WMoTe2S2, ultrathin sheet
functional: SevenNet-l3i5 (machine-learned potential)
mixing energy relative to isostructural WMoTe4 and WMoS4 sheets: 56.63 meV/atom